Calculated properties

CuGaO2 (copper gallium oxide) in Cmc21
functional: rev-vdW-DF2
density of states within about 0.2 eV of the Fermi level: 0.388 states/eV per atom

ordered Al0.25Ga0.75P in P-43m, same cell size and shape as AlIn3P4
functional: PBE0
calculated smallest direct gap: 2.415 eV

TaHfN in P31m
functional: PET-OMAD-S (machine-learned potential)
shear modulus (Hill average): 118.0 GPa
Young's modulus (Hill average): 300.1 GPa
elastic constant C11: 363.9 GPa
elastic constant C12: 132.6 GPa
elastic constant C13: 150.0 GPa
elastic constant C33: 376.1 GPa

Pd2NiB3 in Cmcm, +2% uniaxial strain along [010]
functional: GGA-PBEsol
volume: 9.4 Å³ per atom

InGa3Al2P2As4 in P1, uniaxially strained by +1% along [100]
functional: r²SCAN
calculated band gap: 1.51 eV

ordered InAs0.25P0.25Sb0.5 in Pm
functional: GGA-PBE
shortest distance from In to its first shell of neighbours: 2.592 Å
longest distance from In to its first shell of neighbours: 2.875 Å

B2S3 (boron sulfide) in R-3c
functional: vdW-DF
lowest optical phonon at the zone centre (negative if imaginary): 35.22 cm⁻¹

ScInGa2O6 in R3, (0001) biaxial strain, ε = +0.75%
functional: GGA-PBEsol
volume: 11.0 Å³ per atom

CoAu in R-3m
functional: GGA-PBEsol
density of states within about 0.2 eV of the Fermi level: 1.268 states/eV per atom
mean Fermi velocity: 3.089 10⁵ m/s
spin polarisation near the Fermi level: -77.40 %
largest spin moment on one atom: 1.767 μB

2H-silicon carbide in P63mc
functional: r²SCAN
energy relative to the R3m structure: 4.17 meV/atom

Ba2SnTiO6 in Amm2, uniaxially strained by +0.5% along [001]
functional: rigid-ion Morse (force field)
remark: doubtful
volume: 13.5 Å³ per atom

HfWV2Si4 in Pm
functional: GGA-PBE
density: 8.202 g/cm³
mean distance to the nearest neighbour: 2.510 Å
lattice constant a: 4.876 Å
lattice constant b: 3.916 Å
lattice constant c: 6.116 Å
β of the conventional cell: 91.90 °

PbSiS4 in P-4m2, same cell size and shape as GeSiS4
functional: HSEsol
calculated band gap: 1.32 eV

TiNbAl2 in R-3m, on the lattice of TiCoAl2
functional: GGA-PBE
resistivity times mean free path, ρλ (in the basal plane): 8.915 10⁻¹⁶ Ω m²
resistivity times mean free path, ρλ (along c): 10.35 10⁻¹⁶ Ω m²

ordered BaZr0.5Ti0.5O3 in P4mm, initial symmetry: Cm (No. 8)
functional: GW (G0W0 from PBE)
calculated smallest direct gap: 3.969 eV

ordered Hf0.5Ti0.5O2 in P2/c, uniaxially strained by +1% along [001]
functional: GGA-PBE
remark: doubtful: the differences between the cells may be largely numerical noise or rounding
mean electron effective mass: 3.33 electron masses

ordered Al0.5In0.5N in P3m1
functional: PET-MAD-S 1.6 (machine-learned potential)
volume: 12.9 Å³ per atom

LiMgF3 in Pm-3m
functional: GGA-PBE
remark: without LO-TO splitting
highest zone-center phonon frequency: 645 cm⁻¹

Pb3Sn2S5 in C2/m, +2.25% shear strain between [100] and [010]
functional: HSE06
calculated smallest direct gap: 0.371 eV

In2PAs in P-4m2
functional: GGA-PBE
lattice constant a: 4.284 Å
lattice constant c: 6.062 Å
density: 5.007 g/cm³
mean distance to the nearest neighbour: 2.610 Å
shortest distance from P to its first shell of neighbours: 2.595 Å
longest distance from P to its first shell of neighbours: 2.595 Å

ordered In0.5Al0.5P0.5Sb0.5 in R3m, uniaxially strained by +2% along [11-20]
functional: MACE-MPA-0+D3(BJ) (machine-learned potential)
energy relative to the unstrained cell: 2.312 meV/atom
uniaxial stress, positive in tension: 1.360 GPa

RhPt in R-3m
functional: LDA
density of states within about 0.2 eV of the Fermi level: 1.701 states/eV per atom
mean Fermi velocity: 4.230 10⁵ m/s

Pt3Cu5 in P2/m
functional: SevenNet-0 (machine-learned potential)
bulk modulus: 183 GPa

LaTaP2Cl2 in R-3m
functional: HSE06
calculated smallest direct gap: 0.319 eV